Simulation summary

rhombohedral Hf2NbMo3 intermetallic (No. 166) by DFT (PBEsol) -> E_f -0.13 eV per atom
orthorhombic HfPb2GeO8 (No. 47) by DFT (PBEsol) -> E_f -1.67 eV per atom
spinel ZnIn2O4 (Fd-3m) by r2SCAN meta-GGA -> E_f -1.75 eV per atom
tetragonal potassium strontium tin sulfide K2SrSnS4 (No. 121) by DFT (PBEsol) -> E_f -1.23 eV per atom
tetragonal Pb2CuO2F2 (No. 139) by DFT (PBEsol) -> E_f -1.44 eV per atom
Mg2NF (I41/amd) by HSE06 hybrid DFT (remark: doubtful: it includes the strain energy of another functional's geometry) -> E_f -1.91 eV per atom
tetragonal SrAg3Ga intermetallic (No. 107) by r2SCAN meta-GGA -> E_f -0.23 eV per atom
monoclinic LiCuSi4P6 (No. 8) by DFT (PBEsol) -> E_f -0.26 eV per atom
trigonal ordered Rb0.5Cs0.5HgAs (No. 164) by DFT (PBEsol) -> E_f -0.37 eV per atom
monoclinic ordered Hg0.25Zn0.75Se0.5Te0.5 (No. 6) by r2SCAN meta-GGA -> E_f -0.55 eV per atom
monoclinic Ga2BAlN3As (No. 6) by RPA@r2SCAN -> E_f -0.62 eV per atom
MgGa4As4Se (R3m) by HSE06 hybrid DFT -> E_f -0.61 eV per atom
orthorhombic Ca3PCl3 (No. 65) by WC -> E_f -2.18 eV per atom
triclinic Na2AgTlBr2Cl4 (No. 1) by DFT-LDA -> E_f -1.24 eV per atom
CsCuS (Cmcm) by AM05 -> E_f -0.74 eV per atom
ZrMn2S6 (P-3m1) by rVV10 -> E_f -1.00 eV per atom
tetragonal BaZnGa2Al intermetallic (No. 119) by r2SCAN meta-GGA -> E_f -0.43 eV per atom
RuPt5 (Cmmm) by SOGGA11 -> E_f 0.02 eV per atom
Mg3HgS4 (Cmmm) by r2SCAN meta-GGA -> E_f -1.22 eV per atom
tetragonal Ba4GeP (No. 123) by MACE-MPA-0 (machine-learned potential) -> E_f -0.63 eV per atom
trigonal Pd2In2Sn intermetallic (No. 164) by rSCAN (remark: doubtful: it includes the strain energy of another functional's geometry) -> E_f -0.46 eV per atom
rhombohedral LaPd2Au intermetallic (No. 166) by r2SCAN meta-GGA -> E_f -0.74 eV per atom
Ba3SnS4 (Pmm2) by DFT (PBEsol) -> E_f -1.72 eV per atom
tetragonal calcium silver tin telluride CaAg2SnTe4 (No. 121) by r2SCAN meta-GGA -> E_f -0.53 eV per atom